- protactinium tetrachloride (PaCl₄) (I4₁/amd, no. 141), (110) slab, film thickness 8.8 Å: GGA-PBEsol mean nearest-neighbour distance 2.614 Å, film thickness measured between the outermost atomic centers 8.959 Å, minimum interatomic distance 2.488 Å
- alumina (Al₂O₃) (Cmc2₁, no. 36), (100) slab, film thickness 9.7 Å: r²SCAN mean nearest-neighbour distance 1.708 Å, film thickness measured between the outermost atomic centers 8.615 Å, minimum interatomic distance 1.691 Å
- HfCrSi (Pnma, no. 62), (010) slab, film thickness 3.4 Å: r²SCAN mean nearest-neighbour distance 2.308 Å, film thickness measured between the outermost atomic centers 2.113 Å, minimum interatomic distance 1.905 Å
- Heusler HfPd2Sn (Fm-3m), (110) surface, 9.2 Å film: r²SCAN mean nearest-neighbour distance 2.761 Å, film thickness measured between the outermost atomic centers 7.223 Å, minimum interatomic distance 2.733 Å
- CaYCu2Ga4 (Amm2), (010) surface, 10.6 Å film: r²SCAN mean nearest-neighbour distance 2.640 Å, film thickness measured between the outermost atomic centers 9.089 Å, minimum interatomic distance 2.508 Å
- MnOF₂ (P2₁/c, no. 14), (010) slab, film thickness 4.9 Å: r²SCAN mean nearest-neighbour distance 1.748 Å, film thickness measured between the outermost atomic centers 3.884 Å, minimum interatomic distance 1.312 Å
- Ba₂InO₃Cl (P4/nmm, no. 129), (100) slab, film thickness 10.5 Å: r²SCAN mean nearest-neighbour distance 2.401 Å, film thickness measured between the outermost atomic centers 8.828 Å, minimum interatomic distance 2.057 Å
- SrMgAg₅, film, in (100) orientation,, ca. 7 Å thick, outermost silver exchanged for copper: GGA-PBEsol mean nearest-neighbour distance 2.629 Å, thickness d from the bottommost to the topmost atom 5.513 Å, distance from a substituted site to the nearest host atom in the film 2.525 Å